Calculated properties

At the HSE06 level, the (10-10) face of Rh<sub>3</sub>Ta (space group P6<sub>3</sub>/mmc) (d<sub>slab</sub> = 9.5 Å) shows an E<sub>vac</sub> − E<sub>F</sub> of 4.41 eV. According to PBEsol, ordered Ba<sub>0.5</sub>Sr<sub>0.5</sub>LaF<sub>5</sub> (space group I4/mmm) has a calculated bandgap energy of 5.63 eV. According to PBEsol, the (0001) surface of SrCa8Bi6 (space group R-3) (14.5 Å film) has an average nearest-neighbor distance of 3.151 Å, an extent of the slab's atomic coordinates along the surface normal of 11.29 Å and a shortest interatomic distance of 3.065 Å. According to r2SCAN, the (001) surface of Ti3Rh2Pt2 (space group C2/m) (6.3 Å film) has an average nearest-neighbor distance of 2.507 Å, an extent of the slab's atomic coordinates along the surface normal of 4.851 Å and a shortest interatomic distance of 2.426 Å. According to HSE06, melilite-type CdSr<sub>2</sub>Ge<sub>2</sub>OS<sub>6</sub> has a VRH shear modulus G of 18.29 GPa, a modulus of elasticity (Hill average) of 48.01 GPa, an elastic stiffness c11 of 72.94 GPa, an elastic stiffness c12 of 33.30 GPa, an elastic stiffness c13 of 23.74 GPa and an elastic stiffness c33 of 76.12 GPa. At the HSE06 level, the (100) surface of Hf2B3 (space group Cmcm) (3.4 Å film) (remark: doubtful: it includes the strain energy of another functional's geometry) shows a surface energy of 3.39 J m-2. According to r2SCAN, iron-site tungsten (4-fold site) in Fe<sub>3</sub>O<sub>4</sub> (ferroferric oxide) (space group Fd-3m) (1 in every 12 substituted) has an energy of substitution of -0.37 eV. At the HSE06 level, the (010) surface of Y5ZrN6 (space group C2/m) (5.1 Å film) shows a calculated bandgap energy of 0.00 eV. According to HSE06+D3, V2SeS3N6Cl4 (space group P1) has a calculated bandgap energy of 1.74 eV. According to PBEsol, the (110) surface of BaIn3Bi2 (space group C2/m) (5.3 Å film) has an E<sub>vac</sub> − E<sub>F</sub> of 3.70 eV. At the r2SCAN level, the (100) face of ordered GaAs<sub>0.5</sub>Sb<sub>0.5</sub> (space group P2<sub>1</sub>) (d<sub>slab</sub> = 3.8 Å) shows an average nearest-neighbor distance of 2.536 Å, an extent of the slab's atomic coordinates along the surface normal of 2.808 Å and a shortest interatomic distance of 2.469 Å. At the PET-MAD-S 1.6+D3(BJ) (machine-learned potential) level, a neutral lithium vacancy (site 2 of 2) in ThCaLi<sub>2</sub>Te<sub>4</sub> (space group P2/m) (relative to the pure elements, supercell of 32 atoms) shows an E<sub>f</sub> of 2.32 eV. At the LDA level, the (11-20) face of Ti<sub>4</sub>SiC<sub>2</sub>As (space group P-6m2) (d<sub>slab</sub> = 4.6 Å) (remark: doubtful: it includes the strain energy of another functional's geometry) shows a surface energy of 2.66 J m-2. According to PBEsol, Zr<sub>4</sub>Hf<sub>2</sub>Si<sub>3</sub> (space group Amm2) has a ΔE<sub>f</sub> of -0.79 eV/atom. According to optPBE-vdW, ordered CrFe<sub>2</sub>Al<sub>0.25</sub>Ga<sub>0.75</sub> (space group P-43m) (remark: doubtful) has an electronic DOS in a window of about ±0.4 eV centered on the Fermi energy of 0.903 states/eV per atom, a spin polarization around the Fermi energy of -16.13 % and a largest single-site spin moment (m<sub>max</sub>) of 2.403 μ_B. According to r2SCAN, the (100) face of CuAgMg<sub>4</sub> (space group I422) (d<sub>slab</sub> = 6.5 Å) has an E<sub>vac</sub> − E<sub>F</sub> of 3.33 eV.